r2SCAN shifted to the HSE06 gap predicts that Na3LiPa2S6 (#12) has an index of refraction at 589 nm for light polarized perpendicular to the ab-plane of 2.23, a refractive index for 589 nm light polarised parallel to the b-axis of 2.40 and a refractive index at 589 nm for light polarized along a of 2.40. r2SCAN shifted to the HSE06 gap predicts that α-CaZn2(PO4)2 has a RI at 589 nm (vibration direction 50° from b) of 1.63, a n (λ = 589 nm, E at 38° to a) of 1.65 and a RI at 589 nm (vibration direction 41° from b) of 1.66. r2SCAN shifted to the HSE06 gap gives BaIn2O4 (P21/m) a refractive index for 589 nm light polarised parallel to the b-axis of 1.95, an index of refraction at 589 nm for light polarized perpendicular to the ab-plane of 1.97 and a refractive index at 589 nm for light polarized along a of 1.98. r2SCAN shifted to the HSE06 gap predicts that defect chalcopyrite HgAl2Se4 has a refractive index perpendicular to the c axis at 589 nm of 2.76 and a refractive index nc at 589 nm of 2.67. r2SCAN+rVV10 shifted to the HSE06 gap gives C13H14O6 (#2) a n (λ = 589 nm, E at 46° to a) of 1.49, a RI at 589 nm (vibration direction 41° from b) of 1.85 and a n (λ = 589 nm, E at 44° to a) of 1.85. r2SCAN+rVV10 shifted to the HSE06 gap predicts that K4HgAs2 (#166) has a refractive index perpendicular to the c axis at 589 nm of 2.41 and a refractive index nc at 589 nm of 3.80. r2SCAN shifted to the HSE06 gap gives Pb7Br2F12 (#174) a refractive index perpendicular to the c axis at 589 nm of 2.01 and a refractive index nc at 589 nm of 2.05. r2SCAN shifted to the HSE06 gap gives InSnF5 (#71) a refractive index at 589 nm for light polarized along a of 1.65, a refractive index for 589 nm light polarised parallel to the b-axis of 1.65 and a refractive index nc at 589 nm of 1.68.